First-principles data

We ran r²SCAN+rVV10 on the reaction P(SiH3)3(g) + Cl* → P(SiH3)2* + SiH3Cl(g) (exchange with a surface group; the two bonds swap partners) at a surface Si atom on Si(111):Cl (slab area 1.15 nm² per cell) (remark: its k-points omit Γ, so the gap may be too wide) and found that its lowest unoccupied level of the slab (after the step, with any gaseous product gone, relative to vacuum) is -4.57 eV.